compound & method & electron self-trapping energy [eV] & electron polaron level below the CBM [eV] \\
\hline
γ′-V₂O₅ & r2SCAN meta-GGA & 0.31 & 0.83 \\